First-principles data

ordered LaGa0.8Al0.2 (P4/mmm, No. 123), (101) slab, 14.6 Å film | HSE | work function φ: 3.21 eV
PdNb2S4Se2 (C2/m, No. 12), 2D form, 2 layers | LDA | work function φ: 5.62 eV
TiNi3Al4 (I4/mmm), (100) surface, 5.8 Å film | HSE | work function φ: 4.53 eV
Cu2Sn3 (R-3c, No. 167), (0001) slab, 10.5 Å film | LDA | work function φ: 4.50 eV
Ta2Mo (P-3m1, No. 164), (11-20) slab, 9.1 Å film | GGA-PBEsol | work function φ: 4.72 eV
BaPdSn3, (100) surface slab, about 10 Å thick, with Pt for the outermost Pd | BLYP | work function φ: 3.10 eV
NiSi2 (nickel disilicide), (311) surface slab, about 15 Å thick, with Al for the outermost Si | LDA | work function φ: 4.78 eV
SrZn2Al2, (100) surface slab, about 8 Å thick (on the ordered crystal's own axes), with In for the outermost Al | GGA-PBEsol | work function φ: 3.86 eV
VMo (Fd-3m, No. 227), (110) slab, 8.6 Å film | r²SCAN | work function φ: 4.65 eV
SrAg2Bi2 (P4/nmm, No. 129), (100) slab, 4.7 Å film | GGA-PBEsol | work function φ: 3.53 eV
ZnInGa, (001) film, about 12 Å thick (on the ordered crystal's own axes), with Cd for the outermost Ga | HSE | work function φ: 3.68 eV
Pt3Cu (R-3m, No. 166), (10-10) slab, 6.3 Å film | GGA-PBEsol | work function φ: 5.63 eV